Computed values

BaSrZnTeO6 (F-43m, #216) by RPA@r²SCAN -> ΔHf -2.27 eV/atom
Be2ZnCdS4 (Pc, #7) by SCAN (remark: doubtful: it includes the strain energy of another functional's geometry) -> ΔHf -1.04 eV/atom